rVV10 gives BClBrI [P21/m] (pressurized to 1 GPa) a lowest optical phonon at the zone centre (negative if imaginary) of 30.55 cm⁻¹.

PBEsol gives PtCo3Si4 [R3] a lowest optical phonon at the zone centre (negative if imaginary) of 120.8 cm⁻¹.

PBEsol predicts that MoWAl [Cmcm] has a lowest optical phonon at the zone centre (negative if imaginary) of -57.51 cm⁻¹.

r2SCAN gives NiPtBr6 [R-3] (remark: not the ground state) a lowest optical phonon at the zone centre (negative if imaginary) of 61.80 cm⁻¹.